Computed values

| Crystal | Theory | Remark | Result |
|---|---|---|---|
| Zn(C2H5)2F* + RuOF3* → RuO(C2H5)F3* + Zn(C2H5)F* on Ru(0001) | harmonic transition-state theory on rev-vdW-DF2 | this method missed its lab check on barriers; further bonds break past the saddle | log10 of the forward rate constant in s⁻¹ at 200 °C, per site at unit coverages 5.8; log10 of the forward rate constant in s⁻¹ at 300 °C, per site at unit coverages 7.0; log10 of the forward rate constant in s⁻¹ at 400 °C, per site at unit coverages 7.9; lg(k_rev/s⁻¹) at 300 °C, site-normalised, unit coverages 3.4 |
| the reaction MoH(EtCp)2* → MoH(EtCp)* + (EtCp)* on Mo(110) | harmonic transition-state theory on RPBE//rev-vdW-DF2 | - | log10 of the forward rate coefficient in s⁻¹ at 200 °C 12.3; log10 of the forward rate coefficient in s⁻¹ at 300 °C 12.5; log10 of the forward rate coefficient in s⁻¹ at 400 °C 12.6; lg(k_rev/s⁻¹) at 300 °C, site-normalised, unit coverages 11.3 |